Calculated properties

When the binding of C3H2O4²⁻ to [Ru(C3H2O4)(H2O)4]⁺ in water to give [Ru(C3H2O4)2(H2O)2]⁻ and 2 H2O (ligand, in any protonation state: malonate) is calculated with ωB97M-V/SMD//B3LYP-D4 with 12 explicit outer waters (remark: this method missed its lab check; the method's mean absolute error on like measurements is 1.8 log units), the log10 of the binding constant at 25 °C is 6.4 and the standard Gibbs energy of reaction at 25 °C is -36.3 kJ/mol.
When the aqueous equilibrium [Fe(H2O)6]³⁺ + C3H6NO3⁻ ⇌ [Fe(C3H6NO3)(H2O)4]²⁺ + 2 H2O (ligand, in any protonation state: L-serinate) is calculated with PBE0-D3(BJ)/SMD//B3LYP-D4 with 12 explicit outer waters (remark: the same calculation in ωB97M-V/SMD missed its lab check; the method's mean absolute error on like measurements is 2.2 log units), the log10 of the binding constant at 25 °C is 12.8.
When the aqueous equilibrium [Fe(H2O)6]³⁺ + C3H2O4²⁻ ⇌ [Fe(C3H2O4)(H2O)4]⁺ + 2 H2O (ligand, in any protonation state: malonate) is calculated with LC-ωPBE-D3(BJ)/SMD//B3LYP-D4 with no outer waters (remark: the same calculation in ωB97M-V/SMD missed its lab check; the method's mean absolute error on like measurements is 8.8 log units), the log10 of the binding constant at 25 °C is 28.6.
We ran ωB97M-V/C-PCM//B3LYP-D4 with no outer waters on the complexation equilibrium [FeCl(H2O)5]²⁺ + Cl⁻ ⇌ [FeCl2(H2O)4]⁺ + H2O in water (remark: the same calculation in ωB97M-V/SMD missed its lab check) and found that its log10 of the binding constant at 25 °C is 11.5.